Computed values

[r²SCAN+rVV10] β-Si3N4(10-10) after 6.0 exchange reactions per nm² on the bare surface, each replacing 2 N with 3 O, simulation cell with a 1.32 nm² cross-section parallel to the surface (remark: from a provisional projection; the slab may be too thin): mean ICOHP of the intact back bonds to N before the modification (lifted surface Si bonded to 3 O of the added atoms) = -9.50 eV, mean ICOHP of the intact back bonds to N after the modification (lifted surface Si bonded to 3 O of the added atoms) = -8.01 eV